compound  system  functional  remark  ¹⁷O NMR quadrupolar coupling parameter C_Q [MHz]
glassy InGaZnO$_{4}$  O atom (bonded to 1 Ga and 3 Zn at 1.87 to 2.15 Å), defect-free quenched configuration #2  HSE06 on r²SCAN geometries  such values missed their lab check; a learned potential made the glass  2.66